DFT results

| formula | space group | case | method | DOS within ~0.4 eV of EF [states/eV per atom] |
|---|---|---|---|---|
| BeTiCTe | R3m | neutral Be vacancy, 28-atom cell | RPBE | 0.451 |